In2TeSe, 2D sheet by PBE+D3(BJ) (remark: doubtful: it includes the strain energy of another functional's geometry) => enthalpy of mixing from the two-dimensional end members InSe and InTe of the same structure type 1.981 meV/atom